orthorhombic Cs2AgAuO2 (Fmmm) | PBE+D3(BJ) | theoretical band-gap energy: 1.5 eV
(001) monoclinic Au3Cd2 surface (C2/m), 4.7 Å slab | revPBE | theoretical band-gap energy: 0.0 eV
(001) monoclinic PdAu4 surface (C2/m), 18.0 Å slab | LDA | theoretical band-gap energy: 0.0 eV
(001) B1 YN surface, 12.3 Å slab | r2SCAN | theoretical band-gap energy: 0.6 eV [experiment: bulk YN (Fm-3m): band gap 1.5 eV]